Calculated properties

According to DFT-LDA, Co2AuCu3Sn6 (space group P312) (remark: doubtful: it includes the strain energy of another functional's geometry) has a formation energy of -0.1 eV/atom.
According to mBEEF, a neutral Rh monovacancy (VRh) in Hf4RhAu (space group P4/mmm) (24-atom cell) has a D(E) averaged from about 0.4 eV below to about 0.4 eV above EF of 0.596 states/eV per atom.
At the hybrid DFT (HSE06) level, CaBiO2I (space group Cmcm) shows a formation energy of -1.9 eV/atom.
At the hybrid DFT (HSE06) level, Ca substituting for Ba in BaAuZn2Ga (space group I4mm) (1 in 5) shows a D(E) averaged from about 0.4 eV below to about 0.4 eV above EF of 0.393 states/eV per atom.
At the HISS level, HfCrSi (space group Pnma) shows a D(E) averaged from about 0.4 eV below to about 0.4 eV above EF of 0.234 states/eV per atom.
According to HSEsol, Ti2Ta(10-11) (space group P6/mmm) (4.5 Å film) (remark: doubtful: a label or description may not fit the structure that was computed) has a work function of 4.6 eV.
According to HSE12s, a (110)-cut slab of VWFe2 (about 8 Å thick, with Ru for the outermost Fe) has a work function of 4.9 eV.
According to HISS, Y4AgZn(101) (space group P4/mmm) (10.2 Å film) has a work function of 3.0 eV.
According to DFT (r2SCAN), Ba substituting for Sr in Sr2Rh3Sn (space group R-3m) (1 in 8) has a substitutional energy of 0.3 eV.
According to vdW-DF, LaPt4 (space group I4/mmm) has a formation energy of -0.6 eV/atom.
According to TM, Ca on the Mg site (CaMg) in MgRhSb (space group F-43m) (1 in 8) has a D(E) averaged from about 0.4 eV below to about 0.4 eV above EF of 0.596 states/eV per atom.
According to DFT-LDA, the (010) surface of KCNSe (space group P21/c) (11.2 Å film) has a VBM depth below vacuum of 5.6 eV.
At the DFT (r2SCAN) level, Pb substituting for Ge in LaPtGeSi (space group P21/m) (1 in 8) shows a unit cell dimension a of 4.370 angstrom, a b of 4.367 angstrom, a c lattice constant of 8.968 angstrom, an average distance from the impurity site to the 3 nearest atoms of 2.720 angstrom and a change in average atomic volume of 1.907 %.
At the DFT (PBEsol) level, a neutral O vacancy (site 1 of 4) in CrVP2O8F2 (space group P-1) (28-atom cell, from the pure elements) shows a defect formation energy of 3.3 eV.
At the hybrid DFT (HSE06) level, InGa4AlSb6(010) (space group Cm) (19.6 Å film) shows an E_vac − E_CBM of 3.7 eV.
According to MACE-MPA-0+D3(BJ) (machine-learned potential), a neutral Br monovacancy (VBr) in TaOCl2Br (space group C2/m) (30-atom cell, from the pure elements) has a defect formation energy of 2.2 eV.
According to optPBE-vdW, Ge on the Si site (GeSi) (site 2 of 3) in CoSi4 (space group P3121) (1 in 24) (remark: doubtful: it includes the strain energy of another functional's geometry) has a substitutional energy of 0.2 eV.
According to PET-OMAD-S+D3(BJ) (machine-learned potential), ordered Al0.25Ga0.75Te0.125S0.625Se0.25 (space group Cm) has a Hill shear modulus of 21.51 GPa, a modulus of elasticity (Hill average) of 54.26 GPa, a highest phonon frequency at q = 0 for the cell used in the calculation of 427.2 1/cm, a mixing energy relative to AlGa3Te3Se and AlGa3S3Se in the P3m1 structure of 15.90 meV per atom and an isotropic Poisson ratio (VRH) of 0.261.
At the r2SCAN+rVV10 level, La2Ni2O5 (space group P42/m) shows a formation energy of -2.6 eV/atom.
According to DFT-LDA, TiNbWAl(110) (space group F-43m) (6.7 Å film) (remark: doubtful: it includes the strain energy of another functional's geometry) has a surface energy γ of 2.6 J/m².
At the SevenNet-l3i5 (machine-learned potential) level, chalcopyrite CdSiSb2 shows a Hill shear modulus of 12.94 GPa, a modulus of elasticity (Hill average) of 35.15 GPa, an elastic tensor component C11 of 55.22 GPa, an elastic tensor component C12 of 35.67 GPa, an elastic tensor component C13 of 35.37 GPa and an elastic tensor component C33 of 50.33 GPa.
According to DFT-LDA, a freestanding sheet of ZrSnS2Se2 (space group C2/m) (1 layer) (remark: doubtful) has a work function of 6.4 eV.
According to DFT (PBEsol), a neutral S monovacancy (VS) (site 2 of 2) in KTiS2 (space group R3m) (28-atom cell) has a D(E) averaged from about 0.4 eV below to about 0.4 eV above EF of 0.624 states/eV per atom.
At the DFT (PBEsol) level, BaMgAuGa2(100) (space group Imm2) (4.5 Å film) shows a work function of 2.7 eV.
According to r2SCAN+rVV10, TlFeBr3(001) (space group Pnma) (22.6 Å film) has a net spin moment of 0.8 μB/atom.
At the r2SCAN+D3(BJ)-ATM level, P substituting for N (site 1 of 2) in Zr4N3 (space group P-1) (1 in 12) shows a D(E) averaged from about 0.4 eV below to about 0.4 eV above EF of 0.373 states/eV per atom.
According to sX-LDA, Y6C2N(010) (space group C2/m) (3.5 Å film) has a theoretical bandgap of 0.0 eV.
According to SevenNet-0 (machine-learned potential), Co2ZnAl3 (space group P4/mmm) (remark: doubtful: it relaxed to a cell whose proportions differ from the given one's by over 8%) has a formation energy of -0.5 eV/atom.
At the DFT (PBEsol) level, Hf2ZrCo3(110) (space group P4/mmm) (6.6 Å film) shows a net spin moment of 0.0 μB/atom.
According to EAM (force field), PtCu2Al(100) (space group I-4m2) (7.5 Å film) has a surface energy γ of 1.8 J/m².
At the HSE12 level, a sheet of In2Sb2Se3Te3 (space group C2/m) (2 layers) shows a theoretical bandgap of 1.1 eV.
At the DFT (r2SCAN) level, Ru on the Hf site (RuHf) in HfWSi (space group Pnma) (1 in 8) shows a D(E) averaged from about 0.4 eV below to about 0.4 eV above EF of 0.399 states/eV per atom.